hexagonal VTe2 in P-6m2, at the lattice parameters of MoTe2; TPSS; density of states N(E) averaged over approximately E_F ± 0.2 eV 0.272 states/eV per atom; degree of spin polarisation around E_F 2.48 %; highest spin moment of any atom 0.987 μ_B
SnAs in P63/mmc; PBEsol; K_0 70 GPa
cubic TaIrTiAl in F-43m; PBEsol (remark: not the ground state; without LO-TO splitting); ω_max(Γ) 315 cm⁻¹
trigonal TiMo3S6Te2 in P3m1, at the lattice parameters of ZrMo3S6Te2; rVV10; density of states N(E) averaged over approximately E_F ± 0.4 eV 0.267 states/eV per atom; degree of spin polarisation around E_F 7.46 %; highest spin moment of any atom 0.106 μ_B
cubic BaCaZnSn in F-43m; PET-OMat-S (machine-learned potential); K_0 28 GPa
hexagonal KZnP in P63/mmc, at the lattice parameters of RbZnP; TASK; calculated energy band gap 2.22 eV
orthorhombic EuPd2Pt2Ag in Imm2; PBEsol; magnetization M 1.11 μ_B/atom
rhombohedral MgIn2SnO6 in R3, under uniaxial strain of +0.5% in the [1-100] direction; PBEsol+D3; calculated direct band gap 1.879 eV
In2Ga2N3Sb in R3m; r2SCAN; density of states N(E) averaged over approximately E_F ± 0.2 eV 0.112 states/eV per atom
AgAsSe in Pnma; PBEsol; heat of formation -0.02 eV atom⁻¹
B2NP in P-4m2; optB86b-vdW (remark: without LO-TO splitting); ω_max(Γ) 899 cm⁻¹
rhombohedral Sn2InN in R3m; MACE-MPA-0 (machine-learned potential); mean atomic volume 22.3 Å³/atom
PtSSe in P3m1; optB88-vdW; mean atomic volume 20.3 Å³/atom
hexagonal ScTaB4 in P6/mmm, at the lattice parameters of ScVB4; r2SCAN; resistivity ρ at 300 K 6.0 micro-ohm cm
orthorhombic Na2H2I3Br in Fmm2; PET-OMat-S (machine-learned potential) (remark: without LO-TO splitting); ω_max(Γ) 1072 cm⁻¹
Cs2ScLuS4 in P-3m1; r2SCAN; m_h* (harmonic average over directions) 0.656 m_e